DFT results

When Ca₂CoAs₂O₈ in C2/m, No. 12 is calculated with PBE+U, the net magnetic moment is 0.00 μB per atom. When Ba₂Mn₆O₁₃ in C2/m, No. 12 is calculated with r2SCAN meta-GGA, the net magnetic moment is 0.95 μB per atom. As measured, unstrained MnSi (P213) has a saturation moment per atom of 0.2 μB (magnetization measurement). When FeSi-type MnSi (-1.5% biaxial strain in the (001) plane) is calculated with revTPSS, the net magnetic moment is 0.50 μB per atom. We ran DFT (PBE) on MoFeB2 in Pmc21 and found that its net magnetic moment is 0.38 μB per atom. When K2ReCl3Br3 in R3m (+1.5% shear strain between [0001] and [1-100]) is calculated with HSE06@PBE, the net magnetic moment is 0.33 μB per atom. We ran DFT (PBE) on CrMoN2 in P4/mmm (remark: doubtful) and found that its net magnetic moment is 0.44 μB per atom. When MnFeCo₆ in P4/mmm, No. 123 (-0.8% biaxial strain in the (110) plane) is calculated with DFT (PBE) (remark: doubtful), the net magnetic moment is 0.91 μB per atom. When FeCrSiGe in P2₁, No. 4 (+0.5% biaxial strain in the (100) plane) is calculated with DFT (PBEsol), the net magnetic moment is 0.34 μB per atom. As measured, FeAlO3 (orthorhombic, Pna21) has a saturation moment per atom of 0.08 μB (powder, approximate, spontaneous magnetization per Fe). When FeAlO3 in R32 is calculated with PBEsol+U, the net magnetic moment is 0.00 μB per atom. When Ba₃Sr₃Mn₂N₆ in P-6, No. 174 (+3% biaxial strain in the (0001) plane) is calculated with DFT (PBEsol), the net magnetic moment is 0.15 μB per atom. We ran r2SCAN meta-GGA on Sr2RuNbO6 in I4/m (+1.5% biaxial strain in the (001) plane) and found that its net magnetic moment is 0.10 μB per atom. When FeCoB2 in I-4m2 is calculated with SCAN, the net magnetic moment is 0.45 μB per atom.